crystal  symmetry  method  result
CaIn2Mg  Fm-3m  optPBE-vdW  mean atomic volume 26 Å3/atom
B4NiTi  Cmmm  PET-OMat-S (machine-learned potential)  ΔHf -0.4 eV per atom